DFT results

Formula	Case	Functional	Remark	Result
intermediate complex in the ligand exchange CoCl$_{2}$ + Al(C$_{2}$H$_{5}$)$_{3}$ → Co(C$_{2}$H$_{5}$)Cl + Al(C$_{2}$H$_{5}$)$_{2}$Cl in the gas phase	quartet, with both the old and the new bonds	PW6B95-D3(BJ)//ωB97X-D3(BJ)	not checked against measurements	H$_{rel}$ (298 K, separated reactants as zero) -147.1 kJ mol⁻¹
α-aluminum oxide	hafnium–calcium complex (Hf$_{Al}$–Ca$_{Al}$), charge -1, spin 1/2, about C3 symmetry, nucleus: Al with 6 O at 1.84 to 2.01 Å, 3.52 Å from the atom with the most spin, mean of 3 alike	DD-PBE0 on HSE06 geometries	the isotropic part lacks core polarization	²⁷Al isotropic hyperfine coupling constant 2.92 MHz; b(²⁷Al) = (A$_{∥}$ − A$_{iso}$)/2 0.58 MHz
zero-bias MIM junction of FE HfO$_{2}$(111) (Pca2_1) with Co(0001) on both sides	6 cation planes thick, hcp Co strained to fit the film, abrupt single-domain model, polarization counted from cubic fluorite, at the interface that the polarization points toward	r²SCAN+rVV10	not checked against measurements; an electrode reconstructed	areal density of contacts between oxygen in the film and cobalt in the electrode 8.9 per nm²; minimum d(O–Co) across the interface (film O, electrode Co) 1.95 Å; mean contact distance between the film's oxygen and the electrode's cobalt atoms 2.05 Å; areal density of contacts between hafnium in the film and cobalt in the electrode 35.7 per nm²; minimum d(Hf–Co) across the interface (film Hf, electrode Co) 2.71 Å; mean contact distance between the film's hafnium and the electrode's cobalt atoms 3.19 Å
O vacancy plus added NH near the interface between amorphous HfO$_{2}$ and the amorphous In$_{2}$O$_{3}$ beneath it	0.0 Å deep in a-HfO$_{2}$, measured from interface 1	HSE06	one site in one model; a lower state of another sort isn't counted; a lower structure may be missing; the passivant doesn't stay bonded at the defect; the defect moves or rebonds away from this site; includes a wider rearrangement of the stack; its depth differs with its charge; not checked against measurements	NH binding energy E$_{b}$ (free-radical reference, E$_{F}$ at the a-In$_{2}$O$_{3}$ VBM, positive = bound) 7.98 eV